DFT results

Task: estimate the r2SCAN meta-GGA result for the 193Ir Mössbauer spectrum of LaYIr2Ge4 (Immm).
Answer: Ir isomer shift relative to Ir metal 0.17 mm/s

Task: estimate the r2SCAN meta-GGA result for 193Ir Mössbauer spectroscopy of orthorhombic scandium iridium boride Sc₃IrB₇ (Cmcm).
Answer: Ir isomer shift relative to Ir metal 0.43 mm/s

Task: estimate the r2SCAN meta-GGA result for the 193Ir Mössbauer spectrum of half-Heusler HfIrAs (F-43m).
Answer: Ir isomer shift relative to Ir metal 0.40 mm/s and ΔEQ(Ir) 0.00 mm/s

Q: What does r2SCAN meta-GGA give for 193Ir Mössbauer spectroscopy of orthorhombic intermetallic Ru₂Ir (Pnma)?
A: The Ir isomer shift relative to Ir metal is 0.91 mm/s.

Q: What does r2SCAN meta-GGA give for the 193Ir Mössbauer spectrum of ScIrSb (F-43m)?
A: The Ir isomer shift relative to Ir metal is 0.34 mm/s and the ΔEQ(Ir) is 0.00 mm/s.

Task: estimate the r2SCAN meta-GGA result for 193Ir Mössbauer spectroscopy of rhombohedral intermetallic SrLa₂Ir (R3m).
Answer: Ir isomer shift relative to Ir metal 3.74 mm/s

Task: estimate the r2SCAN meta-GGA result for 193Ir Mössbauer spectroscopy of tetragonal lanthanum iridium silicide LaIrSi (P4/nmm).
Answer: Ir isomer shift relative to Ir metal 0.02 mm/s

Task: estimate the r2SCAN meta-GGA result for the 193Ir Mössbauer spectrum of Rb4IrO4 (I4/m).
Answer: Ir isomer shift relative to Ir metal 1.65 mm/s